{"compound": "w-aluminum nitride", "system": "Mo on the Al site, charge +2, spin 1/2, about Cs symmetry, nucleus: Al with 4 N at 1.86 to 1.96 Å, 3.08 Å from the atom with the most spin, mean of 2 alike", "method": "DD-PBE0 on HSE06 geometries", "quadrupole coupling eQVzz/h of ²⁷Al [MHz]": 9.83, "net spin on the atom (in its Voronoi cell) [electrons]": 0.007}